First-principles data

At the PBEsol on HSE06 geometries level, P substituting for Si neighboring Al substituting for Si in zircon-type HfSiO4 (charge -1, spin 1/2, about C1 symmetry, nucleus: O with 1 P at 1.60 Å and 2 Hf at 2.24 to 2.27 Å, 1.6 Å from the atom with the most spin) (remark: this charge is never the stable one) shows an isotropic ¹⁷O hyperfine coupling a of -16.7 MHz, an axial ¹⁷O hyperfine coupling b (A∥ = a + 2b) of -3.87 MHz, a quadrupole coupling eQVzz/h of ¹⁷O of -5.52 MHz and a net spin on the atom (in its Voronoi cell) of 0.025 electrons.
According to ωB97X-D3(BJ), the transition state of the gas-phase abstraction Ru(MeCp)2 + NH2 → Ru(cyclo[C(CH2)CHCHCHCH])(MeCp) + NH3 (doublet path) has a C-H distance (breaking bond) of 1.29 Å, a C-H Mayer bond order (breaking bond) of 0.60, a N-H distance (forming bond) of 1.30 Å and a N-H Mayer bond order (forming bond) of 0.48.
According to binary-encounter-Bethe (BEB) theory on Hartree-Fock orbitals with an ωB97M-V threshold, gaseous MgMe (name: methylmagnesium) (remark: this method missed its lab check) has a peak total electron-impact ionization cross section of 7.15 Å².
At the r2SCAN level, O on P's site at the P core of the Lomer edge dislocation in GaP (space group F-43m) (Burgers vector 1/2⟨110⟩, line along ⟨110⟩, glide plane (001), core structure: 5/7 ring, one defect per 15.4 Å of line) (remark: this method missed its lab check in Si; includes the potential of a charged line, which depends on the cell; the crystal between the cell's cores is strongly sheared) shows a binding energy to the dislocation (positive if they attract, Fermi level 0.34 eV above the valence band) of 1.44 eV and a binding energy to the dislocation (positive if they attract, Fermi level 1.14 eV above the valence band) of 2.12 eV.
At the r2SCAN level, near-interface O vacancy in HfO2/Ge(001) (HfO2/Ge(001) interface 1 (upper Ge face), 5.7 Å into the a-HfO2, site coordinated by 3 Hf) (remark: one site in one model; shallow levels aren't counted; a lower structure may be missing) shows a stable charge across the gap of Ge of 2 e.
According to r2SCAN+rVV10, a shorted capacitor of wurtzite Al0.67Sc0.33N (0001) on Mo(110) and under Ru(0001) (8 cation planes thick, ordered alloy with zigzag chains of the rarer cation, bcc Mo and hcp Ru strained to fit the film, abrupt single-domain model, polarized away from the top interface, at the interface that the polarization points away from) (remark: not checked against measurements) has an areal density of contacts from the film's Al to the electrode's Ru of 14.5 per nm², a shortest length of contacts from the film's Al to the electrode's Ru of 2.85 Å and a mean length of contacts from the film's Al to the electrode's Ru of 2.98 Å.
At the HSE06 on r2SCAN geometries level, an In atom (bonded to 6 O; 2.87 Å from the defect) at interstitial H (charge -1; as a hydroxyl; nearest metals Ga at 2.5 Å, Zn at 2.5 Å, Zn at 2.6 Å, Ga at 2.7 Å and In at 2.9 Å) in amorphous In-Ga-Zn oxide (In:Ga:Zn = 1:3:2) (remark: such values missed their lab check, which had only other elements; a learned potential made the glass; metals trap two of the electrons, and in HSE06 such forms are almost never as stable as charge +1; includes a lasting rearrangement of the glass) shows a quadrupole coupling C_Q of ¹¹⁵In of 244 MHz.
At the ωB97X-D3(BJ) level, the gas-phase oxidative addition Co(CO)3 + CH3OH → CoH(CH3O)(CO)3 shows an activation entropy at 298 K and 1 bar (from separated reactants, doublet path) of -148.3 J/(mol K) and a zero-point contribution to the activation enthalpy (from separated reactants, doublet path) of -9.4 kJ/mol.
According to rev-vdW-DF2, the reaction SiH2Cl2* → SiH2Cl* + Cl* on Si-terminated TaSi2(10-12) precovered with 3.9 N(CH3)2 per nm² (1.53 nm² cell) (remark: this method missed its lab check on clean surfaces' barriers; the layer rearranges into a higher form than its reference, and a lower one may exist; further bonds break past the saddle) has a reverse activation barrier from the separately adsorbed products of 1.18 eV and an energy of the transition state relative to the gas-phase reactant of 0.41 eV.
According to HSE06 on r2SCAN geometries, a Ga atom (bonded to 4 O; 3.54 Å from the defect) at an O vacancy holding two H (charge 0; as two H on metals; the missing O was bonded to 3 Ga; nearest metals Ga at 1.7 Å, Ga at 1.9 Å, Ga at 2.3 Å, Ga at 3.3 Å and Ga at 3.4 Å) in amorphous Ga-Zn oxide (Ga:Zn = 5:1) (remark: such values missed their lab check; a learned potential made the glass) has a quadrupole coupling C_Q of ⁷¹Ga of 13.3 MHz.
According to HSE06 on r2SCAN geometries, an O atom (neighbours In at 2.21 Å (which has 6 O), In at 2.28 Å (6 O), In at 2.30 Å (5 O), In at 2.32 Å (4 O); 2.46 Å from the defect) at an O vacancy with one H 3.3 Å away (charge 0; as H on metal; the missing O was bonded to 3 In; the metals nearest to the vacant site are In at 1.6 Å, In at 2.1 Å, In at 2.4 Å, In at 3.1 Å and In at 3.8 Å) in non-crystalline In2O3 (remark: a learned potential made the glass; this form is never the stable one in HSE06) has a net s spin on the atom (in its PAW sphere) of 0.005 electrons and a net p spin on the atom (in its PAW sphere) of 0.056 electrons.
According to r2SCAN+rVV10//rev-vdW-DF2, bond scission in Ta(CO)3* to give Ta(CO)2* and CO* on the N-terminated ε-TaN(10-11) slab (remark: the same calculation in rev-vdW-DF2 missed its lab check) has an activation barrier from the adsorbed reactant of 0.39 eV.
According to r2SCAN ΔSCF on r2SCAN+rVV10 geometries, a C atom (in C2H5; bonded to 3 H and C, and to Co of the surface) of the adsorbed product of the step ZnEt2 → ZnEt* + Et* on adsorbate-free Co(0001) (coverage 1.19 × 10¹⁴ cm⁻²) (remark: its lab check passed, but had no case like this; the product may have lower forms) has a core-level C 1s binding energy (from the Fermi level, calibrated to one measured line) of 284.61 eV.
According to r2SCAN, a Ga atom (bonded to 4 O; 3.86 Å from the defect) at an O vacancy (charge +2; the missing O was bonded to 1 In and 2 Ga; nearest metals Ga at 2.0 Å, In at 2.0 Å, Ga at 3.0 Å, Ga at 3.1 Å and Ga at 3.5 Å) in amorphous phase of In-Ga-Zn-O with 2:3:1 cation stoichiometry (remark: such values missed their lab check; a learned potential made the glass) has a quadrupole coupling C_Q of ⁷¹Ga of 26.7 MHz and a field-gradient asymmetry η of 0.23.
According to PBEsol ΔSCF on r2SCAN+rVV10 geometries, a surface Si atom (bonded to 2 H and 2 Si; 0.1 Å above the adsorbate-free surface's top heavy atom) beside adsorbed atomic H on H–Si(100)(2×1) with one Si–H bond per dimer atom (coverage 0.85 × 10¹⁴ cm⁻²) (remark: its lab check passed, but had no case like this; a bond of the surface opens) has a core-level Si 2p3/2 binding energy (from the vacuum level of the adsorbate-free surface, calibrated to one measured line) of 104.32 eV and a core-level Si 2p3/2 binding-energy shift (relative to the substrate's own line) of 0.33 eV.
At the r2SCAN on r2SCAN+rVV10 geometries level, a W atom (in Cl3HOW; bonded to O and 3 Cl, and to 3 O of the surface) of the adsorbed product of the step O-WCl4* + H2O → O-WCl3(OH)* + HCl (earlier: WCl5 binds at O-H and loses Cl as HCl) on hydroxylated α-Al2O3(0001) surface with 15.3 bridging OH groups per nm² (coverage 0.73 × 10¹⁴ cm⁻²) (remark: the product may have lower forms) shows a Bader charge of W (ground state) of 2.53 e, a Bader charge of W (with the core hole, counting its charge) of 2.32 e, a local spin moment of W (ground state) of 0.85 μB, a local spin moment of W (with the core hole) of 0.76 μB and an adsorbate's gain of Bader electrons with the core hole (which overstates the charge transfer) of 0.46.